Computed values

According to r2SCAN+rVV10, polar orthorhombic (Pca21) ZrO2 with Dy on 6.25% of the cation sites and compensating vacancies on 1.56% of the O sites (stress-free, one quasi-random Zr30Dy2O63 cell, uniform polarization reversal with the polar and spacer layers swapping roles) (remark: not checked against measurements) has a ΔE_sw (switching barrier) of 32.9 meV per formula unit, an energy of the polarization-reversed state with respect to the starting state, for a fixed dopant arrangement of 16.4 meV per formula unit and a P_s = ΔP/2 along the c axis of 47.4 μC cm⁻².